Calculated properties

Task: estimate the LAK on r2SCAN geometries result for substitutionally Al-doped MgZnO2 (Pmc21, 12.5% of Mg sites, 2.6×10²¹ cm⁻³) (atomically ordered alloy, neutral dopants on a regular lattice, r2SCAN cell of the dopant-free crystal, SOC off) (remark: not checked against measurements).
Answer: shift of the valence band edge on doping (aligned at the host's cores) -0.114 eV, spectral weight kept by the valence band edge 93 %, share of the valence band edge on Al 0.2 %, shift of the conduction band edge on doping (aligned at the host's cores) -0.167 eV, spectral weight kept by the conduction band edge 98 % and share of the conduction band edge on Al 2.4 %

Q: What does ωB97M-V/SMD//B3LYP-D4 give for the oxidation of the Ge–Se bond in the GeSe cluster model GeH2(OH)-SeGeH3 by H2O2 in aqueous solution (1 M etchant, +3 explicit H2O, multi-step oxidation) (remark: this method missed its lab check; B3LYP-D4 and ωB97M-V disagree, so the saddle may be misplaced; probably too high, as this functional overestimates saddles with a long O-O bond)?
A: The Gibbs energy barrier at 25 °C (largest rise from the reactants or any minimum reached first) is 143.0 kJ/mol, the log10 of the Eyring rate per bond in s⁻¹ (25 °C, 1 mol/L of etchant) is -12.3 and the log10 of the second-order Eyring rate constant per bond in L mol⁻¹ s⁻¹ (25 °C, dilute limit) is -12.3.